Calculated properties

α-aluminium oxide, cobalt in an interstitial position, lowest-energy configuration for each charge state
functional: hybrid DFT (HSE06)
remark: the supercell may bias an open shell's anisotropy; not checked against measurements
(+3/+2) charge transition level above the VBM at -1.5% hydrostatic volume change: 2.054 eV
(+3/+2) charge transition level above the VBM at +1.5% hydrostatic volume change: 2.070 eV
(+3/+2) charge transition level above the VBM at -2% biaxial strain in the (001) plane: 2.043 eV
(+3/+2) charge transition level above the VBM at +2% biaxial strain in the (001) plane: 1.872 eV
defect level E(+3/+2) − E$_{v}$, uniaxially stressed along [100] to -1% strain: 2.054 eV
defect level E(+3/+2) − E$_{v}$, uniaxially stressed along [100] to +1% strain: 2.030 eV

zincblende Si$_{0.5}$Ge$_{0.5}$, copper in an interstitial position, ordered alloy, lowest-energy configuration for each charge state
functional: hybrid DFT (HSE06)
remark: not checked against measurements
(+1/0) charge transition level above the VBM at -1.5% hydrostatic volume change: 0.911 eV
(+1/0) charge transition level above the VBM at +1.5% hydrostatic volume change: 0.917 eV
(+1/0) charge transition level above the VBM at -2% biaxial strain in the (001) plane: 0.779 eV
(+1/0) charge transition level above the VBM at +2% biaxial strain in the (001) plane: 0.712 eV
defect level E(+1/0) − E$_{v}$, uniaxially stressed along [110] to -1% strain: 0.838 eV
defect level E(+1/0) − E$_{v}$, uniaxially stressed along [110] to +1% strain: 0.869 eV

wurtzite GaN (P63mc), vacancy of Ga, in its lowest form at each charge
functional: hybrid DFT (HSE06)
remark: the spin is unsure; not checked against measurements
(+1/0) charge transition level above the VBM at -1.5% hydrostatic volume change: 0.620 eV
(+1/0) charge transition level above the VBM at +1.5% hydrostatic volume change: 0.759 eV
(+1/0) charge transition level above the VBM at -2% biaxial strain in the (001) plane: 0.490 eV
(+1/0) charge transition level above the VBM at +2% biaxial strain in the (001) plane: 0.729 eV
(+1/0) charge transition level above the VBM at -1% strain under uniaxial stress along [100], most favorable defect orientation: 0.624 eV
(+1/0) charge transition level above the VBM at +1% strain under uniaxial stress along [100], most favorable defect orientation: 0.685 eV

B1 magnesium monoxide, nitrogen atom occupying an oxygen lattice site next to a vacancy on the oxygen sublattice, lowest-energy configuration for each charge state
functional: hybrid DFT (HSE06)
remark: the supercell may bias an open shell's anisotropy; not checked against measurements
(+1/0) charge transition level above the VBM at -1.5% hydrostatic volume change: 3.133 eV
(+1/0) charge transition level above the VBM at +1.5% hydrostatic volume change: 3.183 eV
charge transition level ε(+1/0) relative to the VBM at -2% biaxial strain in the (001) plane, most favorable defect orientation: 3.076 eV
charge transition level ε(+1/0) relative to the VBM at +2% biaxial strain in the (001) plane, most favorable defect orientation: 3.183 eV
(+1/0) charge transition level above the VBM at -1% strain under uniaxial stress along [110], most favorable defect orientation: 3.130 eV
(+1/0) charge transition level above the VBM at +1% strain under uniaxial stress along [110], most favorable defect orientation: 3.127 eV

tetragonal germanium oxide, cobalt atom occupying a germanium lattice site, lowest-energy configuration for each charge state
functional: hybrid DFT (HSE06)
remark: the supercell may bias an open shell's anisotropy; not checked against measurements
(-1/-2) charge transition level above the VBM at -1.5% hydrostatic volume change: 3.326 eV
(-1/-2) charge transition level above the VBM at +1.5% hydrostatic volume change: 2.961 eV
(-1/-2) charge transition level above the VBM at -2% biaxial strain in the (001) plane: 3.460 eV
(-1/-2) charge transition level above the VBM at +2% biaxial strain in the (001) plane: 2.874 eV
defect level E(-1/-2) − E$_{v}$, uniaxially stressed along [100] to -1% strain: 3.187 eV
defect level E(-1/-2) − E$_{v}$, uniaxially stressed along [100] to +1% strain: 3.105 eV

4H-SiC (P63mc), Hg on Si's site, in its lowest form at each charge
functional: hybrid DFT (HSE06)
remark: not checked against measurements
(0/-1) charge transition level above the VBM at -1.5% hydrostatic volume change: 1.172 eV
(0/-1) charge transition level above the VBM at +1.5% hydrostatic volume change: 1.147 eV
(0/-1) charge transition level above the VBM at -2% biaxial strain in the (001) plane: 1.195 eV
(0/-1) charge transition level above the VBM at +2% biaxial strain in the (001) plane: 0.955 eV
(0/-1) charge transition level above the VBM at -1% strain under uniaxial stress along [100], most favorable defect orientation: 1.083 eV
(0/-1) charge transition level above the VBM at +1% strain under uniaxial stress along [100], most favorable defect orientation: 1.063 eV

InGaZnO4 (P2/m), Tc on Ga's site, with its cations ordered, in its lowest form at each charge
functional: hybrid DFT (HSE06)
remark: the supercell may bias an open shell's anisotropy; not checked against measurements
(+2/+1) charge transition level above the VBM at -1.5% hydrostatic volume change: 2.044 eV
(+2/+1) charge transition level above the VBM at +1.5% hydrostatic volume change: 2.120 eV
(+2/+1) charge transition level above the VBM at -2% biaxial strain in the (001) plane: 2.196 eV
(+2/+1) charge transition level above the VBM at +2% biaxial strain in the (001) plane: 1.994 eV
defect level E(+2/+1) − E$_{v}$, uniaxially stressed along [100] to -1% strain: 2.045 eV
defect level E(+2/+1) − E$_{v}$, uniaxially stressed along [100] to +1% strain: 2.121 eV

monoclinic HfO2 (P21/c), F on O's site next to Ti on Hf's site, in its lowest form at each charge
functional: hybrid DFT (HSE06)
remark: the supercell may bias an open shell's anisotropy; its two charges lie on unlike sites or axes; not checked against measurements
(+1/0) charge transition level above the VBM at -1.5% hydrostatic volume change: 3.348 eV
(+1/0) charge transition level above the VBM at +1.5% hydrostatic volume change: 3.231 eV
(+1/0) charge transition level above the VBM at -2% biaxial strain in the (001) plane: 3.483 eV
(+1/0) charge transition level above the VBM at +2% biaxial strain in the (001) plane: 3.161 eV
defect level E(+1/0) − E$_{v}$, uniaxially stressed along [100] to -1% strain: 3.334 eV
defect level E(+1/0) − E$_{v}$, uniaxially stressed along [100] to +1% strain: 3.226 eV

zincblende indium monophosphide, vacancy on the indium sublattice, lowest-energy configuration for each charge state
functional: hybrid DFT (HSE06)
(-2/-3) charge transition level above the VBM at -1.5% hydrostatic volume change: 0.899 eV
(-2/-3) charge transition level above the VBM at +1.5% hydrostatic volume change: 0.953 eV
charge transition level ε(-2/-3) relative to the VBM at -2% biaxial strain in the (001) plane, most favorable defect orientation: 0.834 eV
charge transition level ε(-2/-3) relative to the VBM at +2% biaxial strain in the (001) plane, most favorable defect orientation: 0.838 eV
(-2/-3) charge transition level above the VBM at -1% strain under uniaxial stress along [110], most favorable defect orientation: 0.882 eV
(-2/-3) charge transition level above the VBM at +1% strain under uniaxial stress along [110], most favorable defect orientation: 0.914 eV

diamond cubic elemental silicon (No. 227), nitrogen-vacancy complex, lowest-energy configuration for each charge state
functional: hybrid DFT (HSE06)
remark: the spin is unsure
(0/-1) charge transition level above the VBM at -1.5% hydrostatic volume change: 0.715 eV
(0/-1) charge transition level above the VBM at +1.5% hydrostatic volume change: 0.848 eV
charge transition level ε(0/-1) relative to the VBM at +2% biaxial strain in the (001) plane, most favorable defect orientation: 0.653 eV
(0/-1) charge transition level above the VBM at +1% strain under uniaxial stress along [110], most favorable defect orientation: 0.765 eV

beta-trisilicon tetranitride, antimony atom occupying a nitrogen lattice site, lowest-energy configuration for each charge state
functional: hybrid DFT (HSE06)
remark: not checked against measurements
(0/-2) charge transition level above the VBM at -1.5% hydrostatic volume change: 4.685 eV
(0/-2) charge transition level above the VBM at +1.5% hydrostatic volume change: 4.717 eV
(0/-2) charge transition level above the VBM at -2% biaxial strain in the (001) plane: 4.469 eV
(0/-2) charge transition level above the VBM at +2% biaxial strain in the (001) plane: 4.860 eV
(0/-2) charge transition level above the VBM at -1% strain under uniaxial stress along [100], most favorable defect orientation: 4.720 eV
(0/-2) charge transition level above the VBM at +1% strain under uniaxial stress along [100], most favorable defect orientation: 4.767 eV

β-gallia (No. 12), tungsten atom occupying a gallium lattice site, lowest-energy configuration for each charge state
functional: hybrid DFT (HSE06)
remark: the supercell may bias an open shell's anisotropy; not checked against measurements
(+2/+1) charge transition level above the VBM at -1.5% hydrostatic volume change: 2.995 eV
(+2/+1) charge transition level above the VBM at +1.5% hydrostatic volume change: 2.981 eV
(+2/+1) charge transition level above the VBM at -2% biaxial strain in the (001) plane: 3.028 eV
(+2/+1) charge transition level above the VBM at +2% biaxial strain in the (001) plane: 2.854 eV
defect level E(+2/+1) − E$_{v}$, uniaxially stressed along [100] to -1% strain: 3.012 eV
defect level E(+2/+1) − E$_{v}$, uniaxially stressed along [100] to +1% strain: 2.961 eV

rutile tin(IV) oxide, indium atom occupying a tin lattice site, lowest-energy configuration for each charge state
functional: hybrid DFT (HSE06)
remark: the supercell may bias an open shell's anisotropy; not checked against measurements
(+1/0) charge transition level above the VBM at -1.5% hydrostatic volume change: 0.261 eV
(+1/0) charge transition level above the VBM at +1.5% hydrostatic volume change: 0.303 eV
(+1/0) charge transition level above the VBM at -2% biaxial strain in the (001) plane: 0.263 eV
(+1/0) charge transition level above the VBM at +2% biaxial strain in the (001) plane: 0.314 eV
defect level E(+1/0) − E$_{v}$, uniaxially stressed along [100] to -1% strain: 0.282 eV
defect level E(+1/0) − E$_{v}$, uniaxially stressed along [100] to +1% strain: 0.286 eV

cubic diamond (carbon), nickel at a substitutional site, lowest-energy configuration for each charge state
functional: hybrid DFT (HSE06)
remark: the spin is unsure; a doubtful electronic state
(+1/0) charge transition level above the VBM at -1.5% hydrostatic volume change: 1.412 eV
(+1/0) charge transition level above the VBM at +1.5% hydrostatic volume change: 1.370 eV
charge transition level ε(+1/0) relative to the VBM at -2% biaxial strain in the (001) plane, most favorable defect orientation: 1.360 eV
charge transition level ε(+1/0) relative to the VBM at +2% biaxial strain in the (001) plane, most favorable defect orientation: 1.027 eV
(+1/0) charge transition level above the VBM at -1% strain under uniaxial stress along [110], most favorable defect orientation: 1.328 eV
(+1/0) charge transition level above the VBM at +1% strain under uniaxial stress along [110], most favorable defect orientation: 1.377 eV

alpha-calcium difluoride, oxygen atom occupying a fluorine lattice site next to hydrogen in an interstitial position, lowest-energy configuration for each charge state
functional: hybrid DFT (HSE06)
remark: the pair may not be bound; the supercell may bias an open shell's anisotropy; not checked against measurements
(+2/+1) charge transition level above the VBM at -1.5% hydrostatic volume change: 1.197 eV
(+2/+1) charge transition level above the VBM at +1.5% hydrostatic volume change: 1.349 eV
charge transition level ε(+2/+1) relative to the VBM at -2% biaxial strain in the (001) plane, most favorable defect orientation: 1.012 eV
charge transition level ε(+2/+1) relative to the VBM at +2% biaxial strain in the (001) plane, most favorable defect orientation: 1.311 eV
(+2/+1) charge transition level above the VBM at -1% strain under uniaxial stress along [110], most favorable defect orientation: 1.225 eV
(+2/+1) charge transition level above the VBM at +1% strain under uniaxial stress along [110], most favorable defect orientation: 1.264 eV

wurtzite zinc monoxide (No. 186), interstitial oxygen, lowest-energy configuration for each charge state
functional: hybrid DFT (HSE06)
remark: not checked against measurements
(+1/0) charge transition level above the VBM at -1.5% hydrostatic volume change: 0.639 eV
(+1/0) charge transition level above the VBM at +1.5% hydrostatic volume change: 0.727 eV
(+1/0) charge transition level above the VBM at -2% biaxial strain in the (001) plane: 0.615 eV
(+1/0) charge transition level above the VBM at +2% biaxial strain in the (001) plane: 0.758 eV
(+1/0) charge transition level above the VBM at -1% strain under uniaxial stress along [100], most favorable defect orientation: 0.651 eV
(+1/0) charge transition level above the VBM at +1% strain under uniaxial stress along [100], most favorable defect orientation: 0.687 eV

rhombohedral LaAlO3 (R-3c), interstitial H, in its lowest form at each charge
functional: hybrid DFT (HSE06)
remark: rough, as the host's stress is far from linear; not checked against measurements
(+1/-1) charge transition level above the VBM at -1.5% hydrostatic volume change: 4.328 eV
(+1/-1) charge transition level above the VBM at +1.5% hydrostatic volume change: 4.290 eV

alpha-quartz silicon(IV) oxide, antimony atom occupying a silicon lattice site, lowest-energy configuration for each charge state
functional: hybrid DFT (HSE06)
remark: the supercell may bias an open shell's anisotropy; not checked against measurements
(+1/0) charge transition level above the VBM at -1.5% hydrostatic volume change: 3.608 eV
(+1/0) charge transition level above the VBM at +1.5% hydrostatic volume change: 3.517 eV
(+1/0) charge transition level above the VBM at -2% biaxial strain in the (001) plane: 3.634 eV
(+1/0) charge transition level above the VBM at -1% strain under uniaxial stress along [100], most favorable defect orientation: 3.588 eV
(+1/0) charge transition level above the VBM at +1% strain under uniaxial stress along [100], most favorable defect orientation: 3.538 eV

wurtzite aluminium nitride (No. 186), magnesium atom occupying an aluminum lattice site, lowest-energy configuration for each charge state
functional: hybrid DFT (HSE06)
remark: not checked against measurements
(0/-1) charge transition level above the VBM at -1.5% hydrostatic volume change: 0.669 eV
(0/-1) charge transition level above the VBM at +1.5% hydrostatic volume change: 0.684 eV
(0/-1) charge transition level above the VBM at -2% biaxial strain in the (001) plane: 0.732 eV
(0/-1) charge transition level above the VBM at +2% biaxial strain in the (001) plane: 0.600 eV
defect level E(0/-1) − E$_{v}$, uniaxially stressed along [100] to -1% strain: 0.692 eV
defect level E(0/-1) − E$_{v}$, uniaxially stressed along [100] to +1% strain: 0.662 eV

hexagonal La2O3 (P-3m1), interstitial O next to interstitial O, in its lowest form at each charge
functional: hybrid DFT (HSE06)
remark: the pair may not be bound; not checked against measurements
(0/-2) charge transition level above the VBM at -1.5% hydrostatic volume change: 1.922 eV
(0/-2) charge transition level above the VBM at +1.5% hydrostatic volume change: 1.892 eV
(0/-2) charge transition level above the VBM at -2% biaxial strain in the (001) plane: 1.952 eV
(0/-2) charge transition level above the VBM at +2% biaxial strain in the (001) plane: 1.771 eV
(0/-2) charge transition level above the VBM at -1% strain under uniaxial stress along [100], most favorable defect orientation: 1.899 eV
(0/-2) charge transition level above the VBM at +1% strain under uniaxial stress along [100], most favorable defect orientation: 1.906 eV

monoclinic zirconium oxide, chlorine atom occupying an oxygen lattice site next to a fluorine atom occupying an oxygen lattice site, lowest-energy configuration for each charge state
functional: hybrid DFT (HSE06)
remark: the supercell may bias an open shell's anisotropy; its two charges lie on unlike sites or axes; not checked against measurements
(+2/+1) charge transition level above the VBM at -1.5% hydrostatic volume change: 4.735 eV
(+2/+1) charge transition level above the VBM at +1.5% hydrostatic volume change: 4.711 eV
(+2/+1) charge transition level above the VBM at -2% biaxial strain in the (001) plane: 4.766 eV
(+2/+1) charge transition level above the VBM at +2% biaxial strain in the (001) plane: 4.713 eV
defect level E(+2/+1) − E$_{v}$, uniaxially stressed along [100] to -1% strain: 4.753 eV
defect level E(+2/+1) − E$_{v}$, uniaxially stressed along [100] to +1% strain: 4.675 eV

disilicon dinitride oxide (No. 36), zinc atom occupying a silicon lattice site, lowest-energy configuration for each charge state
functional: hybrid DFT (HSE06)
remark: the supercell may bias an open shell's anisotropy; not checked against measurements
(0/-1) charge transition level above the VBM at -1.5% hydrostatic volume change: 1.240 eV
(0/-1) charge transition level above the VBM at +1.5% hydrostatic volume change: 1.175 eV
(0/-1) charge transition level above the VBM at -2% biaxial strain in the (001) plane: 1.314 eV
(0/-1) charge transition level above the VBM at +2% biaxial strain in the (001) plane: 1.147 eV
defect level E(0/-1) − E$_{v}$, uniaxially stressed along [100] to -1% strain: 1.228 eV
defect level E(0/-1) − E$_{v}$, uniaxially stressed along [100] to +1% strain: 1.180 eV

cuprite dicopper oxide, zinc atom occupying a copper lattice site, lowest-energy configuration for each charge state
functional: hybrid DFT (HSE06)
remark: the supercell may bias an open shell's anisotropy; not checked against measurements
(+1/0) charge transition level above the VBM at -1.5% hydrostatic volume change: 1.387 eV
(+1/0) charge transition level above the VBM at +1.5% hydrostatic volume change: 1.373 eV
charge transition level ε(+1/0) relative to the VBM at -2% biaxial strain in the (001) plane, most favorable defect orientation: 1.305 eV
charge transition level ε(+1/0) relative to the VBM at +2% biaxial strain in the (001) plane, most favorable defect orientation: 1.255 eV
(+1/0) charge transition level above the VBM at -1% strain under uniaxial stress along [110], most favorable defect orientation: 1.357 eV
(+1/0) charge transition level above the VBM at +1% strain under uniaxial stress along [110], most favorable defect orientation: 1.361 eV